Computed values

According to r2SCAN on HSE06 geometries, a complex of N substituting for O and Si substituting for Hf in baddeleyite-type HfO2 (charge 0, spin 1/2, on the O site with 4 Hf at a mean 2.20 Å, about C1 symmetry, nucleus: O with 3 Hf at 2.06 to 2.15 Å, 2.39 Å from the atom with the most spin) (remark: this charge is never the stable one; in a test radical the isotropic part was over 25% off the all-electron value) has a ¹⁷O isotropic hyperfine coupling constant of -57.0 MHz and a ¹⁷O anisotropic HFCC A_aniso (A∥ = A_iso + 2A_aniso) of -26.6 MHz. At the r2SCAN on HSE06 geometries level, As on Si's site next to F on O's site in alpha-quartz SiO2 (P3221) (charge +1, spin 1/2, about C1 symmetry, nucleus: O with 1 Si at 1.67 Å and 1 As at 1.71 Å, 1.71 Å from the atom with the most spin) (remark: this charge is never the stable one; in a test radical the isotropic part was over 25% off the all-electron value) shows a ¹⁷O isotropic hyperfine coupling constant of -36.6 MHz and a ¹⁷O anisotropic HFCC A_aniso (A∥ = A_iso + 2A_aniso) of -29.4 MHz. At the r2SCAN on HSE06 geometries level, an O-site vacancy in ZrSiO4 (I41/amd) (charge -1, spin 1/2, about Cs symmetry, nucleus: O with 1 Si at 1.61 Å and 2 Zr at 2.20 to 2.21 Å, 2.21 Å from the atom with the most spin, mean of 2 alike) (remark: in a test radical the isotropic part was over 25% off the all-electron value) shows a ¹⁷O isotropic hyperfine coupling constant of 0.41 MHz and a ¹⁷O anisotropic HFCC A_aniso (A∥ = A_iso + 2A_aniso) of -1.64 MHz. At the r2SCAN on HSE06 geometries level, a complex of N substituting for O and H at an interstitial site in ZnO (charge +1, spin 1/2, about Cs symmetry, nucleus: O with 4 Zn at 1.91 to 2.00 Å, 3.23 Å from the atom with the most spin, mean of 2 alike) (remark: in a test radical the isotropic part was over 25% off the all-electron value) shows a ¹⁷O isotropic hyperfine coupling constant of -3.38 MHz and a ¹⁷O anisotropic HFCC A_aniso (A∥ = A_iso + 2A_aniso) of -5.01 MHz. At the PBEsol on HSE06 geometries level, a complex of Mg substituting for Al and H at an interstitial site in alpha-Al2O3 (R-3c) (charge +1, spin 1/2, about C1 symmetry, nucleus: O with 3 Al at 1.80 to 1.84 Å, 2.67 Å from the atom with the most spin) (remark: this charge is never the stable one) shows a ¹⁷O isotropic hyperfine coupling constant of -5.99 MHz, a ¹⁷O anisotropic HFCC A_aniso (A∥ = A_iso + 2A_aniso) of -11.8 MHz, a ¹⁷O quadrupole coupling constant of 3.20 MHz and a net unpaired spin inside the atomic Voronoi polyhedron of 0.075 electrons. At the DD-PBE0 on HSE06 geometries level, H at an interstitial site in sinoite (Si2N2O) (charge 0, spin 1/2, about Cs symmetry, nucleus: O with 2 Si at 1.62 Å, 2.44 Å from the atom with the most spin) (remark: this charge is never the stable one) shows a ¹⁷O isotropic hyperfine coupling constant of -16.1 MHz, a ¹⁷O anisotropic HFCC A_aniso (A∥ = A_iso + 2A_aniso) of -3.58 MHz, a ¹⁷O quadrupole coupling constant of -5.44 MHz and a net unpaired spin inside the atomic Voronoi polyhedron of 0.020 electrons. At the DD-PBE0 on HSE06 geometries level, C substituting for O in HfZrO4 (Pc) (polar orthorhombic phase, Hf and Zr in alternate (001) planes, charge -1, spin 1/2, on the O site with 2 Hf and 2 Zr at a mean 2.19 Å, about C1 symmetry, nucleus: O with 2 Hf at 2.13 to 2.23 Å and 2 Zr at 2.17 to 2.28 Å, 2.55 Å from the atom with the most spin) (remark: this charge is never the stable one) shows a ¹⁷O isotropic hyperfine coupling constant of -21.9 MHz, a ¹⁷O anisotropic HFCC A_aniso (A∥ = A_iso + 2A_aniso) of -8.61 MHz, a ¹⁷O quadrupole coupling constant of 1.09 MHz and a net unpaired spin inside the atomic Voronoi polyhedron of 0.057 electrons. At the PBEsol on HSE06 geometries level, a complex of a Zn antisite on the Ga site and a Zn antisite on the Ga site in InGaZnO4 (P2/m) (Ga and Zn ordered in rows, charge +1, spin 3/2, about Cs symmetry, nucleus: O with 2 Ga at 1.91 to 2.15 Å and 2 Zn at 1.98 to 2.01 Å, 4.32 Å from the atom with the most spin, mean of 2 alike) (remark: a mean over unlike nuclei or directions) shows a ¹⁷O isotropic hyperfine coupling constant of -0.93 MHz, a ¹⁷O anisotropic HFCC A_aniso (A∥ = A_iso + 2A_aniso) of -2.08 MHz and a net unpaired spin inside the atomic Voronoi polyhedron of 0.041 electrons. According to PBEsol on HSE06 geometries, a complex of F substituting for O and H at an interstitial site in monoclinic ZrO2 (charge +1, spin 1/2, on the O site with 3 Zr at a mean 2.09 Å, about C1 symmetry, nucleus: O with 4 Zr at 2.17 to 2.25 Å, 2.21 Å from the atom with the most spin) (remark: this charge is never the stable one) has a ¹⁷O isotropic hyperfine coupling constant of 0.13 MHz, a ¹⁷O anisotropic HFCC A_aniso (A∥ = A_iso + 2A_aniso) of -2.83 MHz, a ¹⁷O quadrupole coupling constant of -0.74 MHz and a net unpaired spin inside the atomic Voronoi polyhedron of 0.037 electrons. According to PBEsol on HSE06 geometries, Na substituting for Ga in monoclinic Ga2O3 (charge -1, spin 1/2, on the Ga site with 6 O at a mean 2.00 Å, about C1 symmetry, nucleus: O with 2 Ga at 1.90 to 2.05 Å and 1 Na at 2.28 Å, with the most spin) has a ¹⁷O isotropic hyperfine coupling constant of -24.7 MHz, a ¹⁷O anisotropic HFCC A_aniso (A∥ = A_iso + 2A_aniso) of -81.7 MHz, a ¹⁷O quadrupole coupling constant of -7.33 MHz and a net unpaired spin inside the atomic Voronoi polyhedron of 0.564 electrons.